DFT results

α-cristobalite SiO2(101) with 4.9 single silanols per nm², band of the rock of CH3 bonded to C (the lower in wavenumber of 2 such; one mode per cell) at the reacting site after the step O-H* + Hf(MeCp)2Me(OMe) → O-Hf(MeCp)Me(OMe)* + MeCpH, 1.6 nm² cell; GGA-PBEsol (remark: such values missed their lab check in r2SCAN+rVV10; the product may have lower forms); ω_harm: 951 1/cm